| Formula | Symmetry | System | Method | Result |
|---|---|---|---|---|
| Ti2ZrSe5Te | P3m1 | ε_biax = -3% in the (0001) plane | r2SCAN+rVV10 | cell length a 3.564 Å; unit-cell parameter c 18.98 Å; density ρ 5.643 g cm⁻³; average distance from each atom to its closest neighbor 2.603 Å; shortest Se–neighbor distance in the first coordination shell 2.516 Å; first-shell Se bond distance (max.) 2.654 Å |
| MgAl2O4 | R3m | -3.6% uniaxial strain along [11-20] | mBEEF | theoretical bandgap 5.80 eV |